DFT results

crystal  system  method  remark  energy of the final state relative to the neutral dangling bond alone and NH3 in the gas [eV]
dangling bond of Si3≡Si• type near the Si(001)/SiO2 interface (model 3)  0.8 Å into the Si from interface 2, total charge 0, reaction: Si• + NH3 → Si-NH2 + H  LC-ωPBE  one path at one site in one model; the bonds that change differ from those named; the released atom ends up bonded, not free; the products have a lower arrangement; not checked against measurements  0.87
•Ga≡N3 defect near the HfO2/GaN(0001) interface  0.7 Å into the GaN from interface 1, the Ga face, (0001), of GaN against HfO2, total charge 0, reaction: Ga• + NH3 → Ga-NH2 + H  HSE  one path at one site in one model; the released atom ends up bonded, not free; an end point may not be fully relaxed; may include a change elsewhere in the stack; the products have a lower arrangement; the end differs between HSE06 and r2SCAN; not checked against measurements  0.07